First-principles data

1. Si(100)-(2×1) slab with one OH at the same end of every dimer in a row and one H at the opposite end, C atom (in C2H4O2; bonded to 3 H and C) of reacted acetic acid (inserted into a surface Si-Si bond), surface concentration Γ = 0.85 nm⁻²: r²SCAN+rVV10 (remark: other products may be lower) shortest bond length C-H 1.09 Å, longest bond length C-H 1.10 Å, bond length C-C 1.52 Å, height above the adsorbate-free surface's top heavy atom 1.3 Å
2. I⁻ formation from gaseous IrI3 by electron-induced ion-pair dissociation, leaving IrI2⁺: ωB97M-V//ωB97X-D3(BJ) (remark: not checked against measurements; a ground state's spin is unsure) thermochemical threshold energy at 0 K 7.42 eV
3. Si0.5Ge0.5(100)-(2×1):H surface (initially one H per dimer atom) with HF added at a coverage of 0.8 nm⁻², recoil ejection of SiHF from the surface, recoil: 7.019 eV to whole SiHF, direction: outward normal, Si-Si bonds to surface: 2, depth of group's Si below highest atom: 1.47 Å, cell: 1.22 nm², temperature: 0 K, one trajectory: r²SCAN molecular dynamics kinetic energy of the SiHF along the normal (at 10.3 fs) 6.12 eV, kinetic energy of the SiHF along the normal (at 20.8 fs) 4.51 eV, kinetic energy of the SiHF along the normal (at 34.3 fs) 2.75 eV, kinetic energy of the SiHF along the normal (at 52.3 fs) 1.22 eV, kinetic energy of the SiHF along the normal (at 79.3 fs) 0.56 eV, kinetic energy of the SiHF along the normal (at 115.3 fs) 0.48 eV
4. hydroxylated (0001) surface of α-quartz SiO2, initially with 9.7 geminal silanol groups nm⁻², after adsorbing 0.7 HCl nm⁻², in-plane supercell area: 1.44 nm2: r²SCAN+rVV10 shift of the vacuum level from the unmodified surface (against the potential deep in the slab) 0.14 eV
5. amorphous InGaZnO4 of low density (4.75 g/cm³), In atom (bonded to 5 O; 3.41 Å from the defect) at an O vacancy (charge +2; the missing O was bonded to 2 In and 1 Ga; nearest metals Ga at 1.7 Å, In at 2.5 Å, In at 2.7 Å, Zn at 3.1 Å and In at 3.4 Å): HSE06 on r²SCAN geometries (remark: such values missed their lab check, which had only other elements; a learned potential made the glass) quadrupole coupling C_Q of ¹¹⁵In -188 MHz
6. amorphous In-Zn oxide (In:Zn = 1:1), Zn atom (neighbours O at 2.04, 2.06, 2.17 and 2.21 Å; H at 1.65 Å; nearest metal Zn at 2.96 Å; 1.65 Å from the defect) at interstitial H (charge -1; as H on metal; nearest metals Zn at 1.7 Å, Zn at 1.8 Å, In at 2.8 Å, Zn at 2.9 Å and Zn at 3.1 Å): r²SCAN (remark: not checked against measurements; a learned potential made the glass; usually not the lowest form at this charge; without the cell's charged background, about 0.2 eV higher per unit of positive charge; with the core hole its sign may differ) initial-state Zn 1s binding-energy shift (relative to its element's mean in the defect-free film) 0.25 eV, initial-state Zn 1s binding-energy shift (relative to the same atom without the defect) -0.60 eV
7. beta-Ga2O3 (#12), nearest-neighbor Vac_Ga–Ge_Ga pair, charge 0, spin 1, on the Ga site with 4 O at a mean 1.84 Å and the Ga site with 4 O at a mean 1.84 Å, about C2h symmetry, nucleus: Ge with 6 O at 1.90 to 1.93 Å, part of the defect, 3.72 Å from the atom with the most spin: HSE (remark: the isotropic part lacks core polarization) isotropic ⁷³Ge hyperfine coupling a 0.28 MHz, axial ⁷³Ge hyperfine coupling b (A∥ = a + 2b) -0.06 MHz
8. Si3N4(0001) (β phase, NH2: 6.0 nm⁻², NH: 6.0 nm⁻²), Cl atom (bonded to Si; one of 2 alike) of intact adsorbed SiCl4, surface concentration Γ = 0.67 nm⁻²: r²SCAN on r²SCAN+rVV10 geometries Bader charge of Cl (ground state) -0.74 e, Bader charge of Cl (with the core hole, counting its charge) 0.02 e, adsorbate's gain of Bader electrons with the core hole (which overstates the charge transfer) 0.12, range of the initial-state Cl 2p3/2 shifts over the like atoms (highest less lowest) 0.06 eV
9. amorphous HfO2 with 6.7 OH/nm², tetrakis(dimethylamido)hafnium adsorbed on a full inhibitor layer of aniline (bound by aniline + OH* → C6H6N* + H2O; 4.2 per nm²), less one molecule per cell,, 1.19 nm² periodic slab model: transition-state theory on ωB97M-V//r²SCAN+rVV10 (remark: not checked against measurements; one patch of a glass that a learned potential made; with estimated vibrations) Arrhenius activation energy of molecular desorption (250 °C) 0.99 eV, log10 of the rate constant of molecular desorption in s⁻¹ (150 °C) 7.3, log10 of the rate constant of molecular desorption in s⁻¹ (250 °C) 9.6, log10 of the rate constant of molecular desorption in s⁻¹ (350 °C) 11.1
10. surface dissociation step CO(ad) → C(ad) + O(ad) on IrAl(110), Al/Ir termination: harmonic transition-state theory on RPBE//rev-vdW-DF2 log10 of the forward rate constant in s⁻¹ (200 °C) -21.2, log10 of the forward rate constant in s⁻¹ (300 °C) -15.4, log10 of the forward rate constant in s⁻¹ (400 °C) -11.3, log10 of the backward rate constant in s⁻¹ (300 °C, per site at unit coverages) 3.6, log10 of the reaction probability per collision from the gas (300 °C) -15.6
11. clean (0001) facet of α-Al2O3, reaction Al* + 3 HCl(g) + NH3(g) → Al vacancy holding 3 H + AlCl3(NH3)(g) at a top Al atom (originally bonded to 3 O), in-plane supercell area: 1.37 nm2: ωB97M-V//r²SCAN+rVV10 (remark: not checked against measurements) overall reaction energy per atom removed -2.91 eV
12. hexagonal WC (#187), free-standing 0.76 nm thick (10-10) film, asymmetric slab of 6 atomic layers, C-terminated top surface, T = 300 K, transport along [0001]: PBEsol + non-self-consistent spin-orbit coupling on rescaled r²SCAN geometries (remark: not checked against measurements; a lower magnetic state may have been missed; functionals differ widely on its moments) ballistic conductance per width (Fermi level shifted by -0.2 eV) 8.57 G₀/nm, ballistic conductance per width (Fermi level shifted by -0.1 eV) 9.39 G₀/nm, ballistic conductance per width (Fermi level shifted by +0.1 eV) 8.87 G₀/nm, ballistic conductance per width (Fermi level shifted by +0.2 eV) 8.66 G₀/nm